TiTaSb [I4/mmm] by r2SCAN → ρλ product along the least favorable axis 54.3 ×10⁻¹⁶ Ω m²
TiNbPd2 [No. 123] by r2SCAN → ρλ product along the least favorable axis 13.0 ×10⁻¹⁶ Ω m²
TiP3TeO12 [No. 161] by r2SCAN → ρλ product along the least favorable axis 71.0 ×10⁻¹⁶ Ω m²
Y2TiRuSi2 [P-4m2] by r2SCAN → ρλ product along the least favorable axis 30.5 ×10⁻¹⁶ Ω m², spin polarization of the current 32 %
Sr2PtAu3Ge4 [No. 115] by r2SCAN → ρλ product along the least favorable axis 32.7 ×10⁻¹⁶ Ω m²
Ba3Ca2Ag2 [No. 12] by r2SCAN → ρλ product along the least favorable axis 29.7 ×10⁻¹⁶ Ω m², spin polarization of the current 10 %
BaCaCuSb2 [No. 36] by r2SCAN+rVV10 → ρλ product along the least favorable axis 69.4 ×10⁻¹⁶ Ω m²
Sc3Cu4Zn2 [No. 12] by r2SCAN → ρλ product along the least favorable axis 21.0 ×10⁻¹⁶ Ω m²
LaCuGeN [No. 129] by r2SCAN → ρλ product along the least favorable axis 59.1 ×10⁻¹⁶ Ω m²
BaRh2Zn [Pmmn] by r2SCAN → ρλ product along the least favorable axis 79.3 ×10⁻¹⁶ Ω m², spin polarization of the current 18 %
Sc2Os5B4 [No. 55] by r2SCAN → ρλ product along the least favorable axis 95.1 ×10⁻¹⁶ Ω m²
TiTa2Au [No. 99] by r2SCAN → ρλ product along the least favorable axis 12.5 ×10⁻¹⁶ Ω m²
Ti2Sn [No. 62] by r2SCAN → ρλ product along the least favorable axis 66.5 ×10⁻¹⁶ Ω m²
DyRh2B2C [I4/mmm] by r2SCAN → ρλ product along the least favorable axis 15.2 ×10⁻¹⁶ Ω m²
SrAu3Bi3 [No. 176] by r2SCAN+rVV10 → ρλ product along the least favorable axis 103 ×10⁻¹⁶ Ω m²
Ti6FeIn2 [No. 38] by r2SCAN → ρλ product along the least favorable axis 65.9 ×10⁻¹⁶ Ω m²